First-principles data

1. clean TiN(100) versus amorphous SiO₂ with a surface OH density of 4.1 per nm², initial uptake of tricarbonyl(1,3-cyclohexadiene)ruthenium after the inhibitor bis(dimethylamino)dimethylsilane (100 Pa; a full layer wherever it stays), precursor pressure at the surface 10 Pa: transition-state theory on r2SCAN+rVV10 (no better than guessing on published processes) (remark: this method missed its lab check on sticking probabilities; first steps on ideal surfaces, not a film's selectivity; one patch of a glass that a learned potential made; the limits are for a further step that takes 1 s or no time; the slab has a lower form; this approach missed its lab check on selectivity; uptake on SiO2 may be too high; uptake on TiN(100) is rough) lower-bound estimate of the decadic logarithm of the uptake-rate ratio of TiN(100) to SiO₂ at 350 °C 12.5, upper-bound log10 uptake-rate ratio TiN(100)/SiO₂ at 350 °C 14.6